Q: What does GGA-PBEsol give for B1 BaTe?
A: The mean electronic relative permittivity is 6.250, the long-wavelength refractive index (mean over directions) is 2.500 and the birefringence (extraordinary less ordinary index) is 0.000.
As measured, it has an electronic permittivity of 5.3 (rock-salt) and a refractive index of 2.44 (at 589 nm).